Computed values

formula & symmetry & system & theory & average DOS within approximately ±0.2 eV of the Fermi level [states/eV per atom] \\
\hline
ZrMo4 & I4/m & (100) surface, 14.3 Å film & HSEsol & 0.619 \\
(100) Ag2Al surface & C2/c & 3.5 Å thick layer & HSE06 & 0.453 \\